Computed values

(101) surface of α-cristobalite SiO2 with 4.9 Q³ silanols/nm², band of the O-H stretch of hydrogen-bonded OH bonded to Si (one mode per cell) at the reacting site before the step Zn-O-H* + Hf(NMe2)4 → Zn-O-Hf(NMe2)3* + HNMe2 (earlier: ZnMe2 binds at O-H and loses Me as CH4, then H2O replaces the grafted group's Me with OH, releasing CH4), 1.6 nm² cell; GGA-PBEsol (remark: not checked against measurements); absolute IR intensity A per cell (E-field perpendicular to the surface): 370 km/mol